Computed values

Within HSE06 ΔSCF on r²SCAN geometries, antisite P on the In sublattice (P_In) in zinc-blende InP (charge 0, atom: P with 3 P at 2.24 Å, part of the defect) (remark: such values missed their lab check, which had only other elements; one k-point can split like atoms by about 0.3 eV) is found to have a core-level P 2p binding-energy shift (relative to the perfect crystal) of 1.70 eV.

Within rev-vdW-DF2, Mo/N-terminated β-Mo2N(001) with adsorbed Mo(NH)F4 is found to have a shortest bond from adsorbate Mo to surface Mo of 2.82 Å, a shortest bond from adsorbate F to surface Mo of 2.07 Å, a shortest bond from adsorbate N to surface Mo of 2.03 Å, a longest Mo-F bond length within the adsorbate of 2.13 Å, a Mo-N bond length within the adsorbate of 1.85 Å and a N-H bond length within the adsorbate of 1.03 Å.

Within PBEsol on HSE06 geometries, F on O's site next to a vacancy of O in monoclinic ZrO2 (P21/c) (charge 0, spin 1/2, on the O site with 4 Zr at a mean 2.21 Å and the O site with 3 Zr at a mean 2.09 Å, about C1 symmetry, nucleus: Zr with 5 O at 2.11 to 2.23 Å and 1 F at 2.23 Å, with the most spin) (remark: hardly checked against measurements for such a metal; much of the isotropic part may be the PAW potential's error; the isotropic part is numerically unsure by about 3 MHz; the orbital term is left out, and may be large; the isotropic part lacks core polarization) is found to have an isotropic ⁹¹Zr hyperfine coupling a of 36.0 MHz.

Within ωB97X-D3(BJ), gaseous B(SH)⁻ (doublet, anion of: (sulfanyl)boron) is found to have a zero-point energy of 0.220 eV.

Within ωB97M-V//ωB97X-D3(BJ), the gas-phase dissociation CoOF⁺ → CoF⁺ + O (remark: not checked against measurements; unsure, as CCSD(T) disagrees; a ground state's spin is unsure; spin-contaminated) is found to have a dissociation energy at 0 K of 1.41 eV.

The band of the scissor of NH2 bonded to Si (4 modes per cell) at the reacting site after the step N-H* + HfCl4 → N-HfCl3* + HCl on NH2-functionalized (101) face of α-cristobalite SiO2 (4.9 groups/nm²) (slab model with a cell area of 1.6 nm²) was studied in r²SCAN+rVV10 (remark: not checked against measurements; one of several forms of this termination; the product may have lower forms), where its infrared intensity (per cell, field normal to the surface) equals 110 km/mol.

Within r2SCAN, an In atom (neighbours O at 2.21, 2.23, 2.26, 2.27 and 2.32 Å; H at 1.86 Å; nearest metal In at 3.32 Å; 1.86 Å from the defect) at an O vacancy holding one H (charge +1; as H on metal; the missing O was bonded to 3 In; nearest metals In at 2.3 Å, In at 2.7 Å, In at 2.8 Å, In at 2.8 Å and In at 3.6 Å) in amorphous In2O3 (a-In2O3) (remark: not checked against measurements; a learned potential made the glass; without the cell's charged background, about 0.2 eV higher per unit of positive charge; with the core hole its sign may differ) is found to have an initial-state In 1s binding-energy shift (relative to its element's mean in the defect-free film) of 0.33 eV and an initial-state In 1s binding-energy shift (relative to the same atom without the defect) of 0.12 eV.

Within ωB97X-D3(BJ), gaseous FeCpEt(CO)⁻ (doublet, rearranged, anion of: carbonyl(cyclopentadienyl)(ethyl)iron) is found to have a shortest Fe-C distance of 1.714 Å.

An O atom (bonded to 3 Ga at 1.88 to 1.89 Å) in amorphous In-Ga-Zn oxide (In:Ga:Zn = 1:2:1) (defect-free, quenched sample 2) was studied in r²SCAN with semicore states (remark: such values missed their lab check; a learned potential made the glass), where its quadrupole coupling C_Q of ¹⁷O equals 5.81 MHz.

a 5-layer stack of WS2 in AbA BcB CbC BcB CbC stacking (sites lettered from the bottom, anions in capitals) was studied in HSE06 on r²SCAN+rVV10 geometries (remark: not checked against measurements), where its conduction band minimum relative to the vacuum above (at K) equals -3.848 eV, its share of the conduction band minimum on layer 1 from the bottom equals 100 %, its share of the conduction band minimum on layer 2 from the bottom equals 0.00 %, its share of the conduction band minimum on layer 3 from the bottom equals 0.00 %, its share of the conduction band minimum on layer 4 from the bottom equals 0.00 % and its share of the conduction band minimum on layer 5 from the bottom equals 0.00 %.

F on the O site neighboring N on the O site (F_O–N_O) in beta-Ga2O3 (C2/m) (charge +1, spin 1/2, on the O site with 3 Ga at a mean 1.91 Å and the O site with 3 Ga at a mean 1.87 Å, about C1 symmetry, nucleus: Ga with 3 O at 1.83 to 1.86 Å and 1 N at 1.90 Å, 1.9 Å from the atom with the most spin) was studied in r²SCAN on HSE06 geometries (remark: the isotropic part lacks core polarization; in a test radical the isotropic part was over 25% off the all-electron value), where its isotropic ⁶⁹Ga hyperfine coupling a equals -125 MHz and its axial ⁶⁹Ga hyperfine coupling b (A∥ = a + 2b) equals 2.94 MHz.

Within ωB97X-D3(BJ), gaseous BOF⁻ (doublet, anion of: fluorooxoboron) (remark: the ion is at best metastable) is found to have a B-O distance of 1.259 Å, a B-F distance of 1.391 Å and a F-B-O angle of 133 degrees.

Within HSE06-D3(BJ)//r²SCAN+rVV10, the reaction Hf(OiPr)3* + iPrOH(g) → Hf(OiPr)4* + H* (on O) at a top Hf atom (originally bonded to 6 O) on bare monoclinic HfO2(-111) (1.31 nm² cell) (remark: not checked against measurements; a state may be metastable; crowded by its periodic images; the last uptake includes an O atom's return to its site) is found to have a reaction energy of the ligand's uptake of -1.11 eV.

the aqueous oxidation of the Si-Si bond of Si(SiH3)(PH2)(OH)-SiH3 (a cluster model of silicon with phosphorus) by H2O2 (multistep oxidation in 1 M etchant with 3 extra explicit solvent waters) was studied in LC-ωPBE-D3(BJ)/SMD//B3LYP-D4 (remark: this method missed its lab check), where its Gibbs energy barrier at 25 °C (largest rise from the reactants or any minimum reached first) equals 114.0 kJ/mol and its log10 of the Eyring rate per bond in s⁻¹ (25 °C, 1 mol/L of etchant) equals -7.2.

The non-dissociated screw dislocation in BP (F-43m) (Burgers vector 1/2⟨110⟩, line along ⟨110⟩, core structure: glide set, reconstructed with a double period, dipole array with cores 16 Å apart) was studied in r2SCAN (remark: this method missed its lab check; the lowest core is split in two, so its energy depends on the cell), where its core energy above that of the lowest structure in r2SCAN equals 0.095 eV/Å.

HCOOH* → CHOH* + O* on Ru(0001) precovered with 5.9 CO/nm² (periodic surface cell of 1.02 square nanometres) was studied in RPBE//rev-vdW-DF2, where its energy of the transition state less that on the clean surface, both relative to the gas equals 0.54 eV.